First-principles data

formula & symmetry & theory & result \\
\hline
Al1 Ga2 N4 Sc1 & #115 & PBEsol & Debye temperature from elastic wave velocities 567.1 K \\
Si1 Sn7 & #215 & PBE & enthalpy of formation 0.06 eV per atom \\